Computed values

WC-type NNb (No. 187), +1.2% [11-20]/[0001] shear strain
functional: MACE-MPA-0 (machine-learned potential)
lowest optical-branch frequency at the BZ center (negative for an imaginary mode): 521.6 cm⁻¹

CuSnZr (No. 186), +1.5% biaxial strain in (0001), no Poisson relaxation
functional: r2SCAN meta-GGA
lowest optical-branch frequency at the BZ center (negative for an imaginary mode): 93.38 cm⁻¹

hexagonal GePd2, +1.8% [0001]/[11-20] shear strain
functional: SevenNet-l3i5 (machine-learned potential)
lowest optical-branch frequency at the BZ center (negative for an imaginary mode): 37.01 cm⁻¹

Mg2CdN2 (C2/m), on the lattice of Mg2ZnN2
functional: SevenNet-l3i5 (machine-learned potential)
lowest optical-branch frequency at the BZ center (negative for an imaginary mode): 35.83 cm⁻¹

AgCuTl2S4 (I-42m), +2.4% biaxial strain in the (001) plane
functional: PET-MAD-S 1.6 (machine-learned potential)
lowest optical-branch frequency at the BZ center (negative for an imaginary mode): 47.85 cm⁻¹

Al3As4Ga (No. 164)
functional: GFN1-xTB (tight binding)
remark: doubtful: it relaxed to a cell whose proportions differ from the given one's by over 8%
lowest optical-branch frequency at the BZ center (negative for an imaginary mode): 52.88 cm⁻¹

CuMg2GaS4 (I-4)
functional: PET-OMAD-S (machine-learned potential)
lowest optical-branch frequency at the BZ center (negative for an imaginary mode): 90.95 cm⁻¹

CSiTaTi (No. 25)
functional: DFT (PBEsol)
lowest optical-branch frequency at the BZ center (negative for an imaginary mode): 78.48 cm⁻¹